[r²SCAN+rVV10] ruthenium nickel silicide RuNiSi2 [P21, No. 4], Si_{Ni}× defect, supercell size: 32 atoms, reference: pure elements (remark: doubtful: it includes the strain energy of another functional's geometry): energy of formation = 3.0 eV